DFT results

1. ScTeI in Pmmn: HSE06 computed electronic band gap 1.3 eV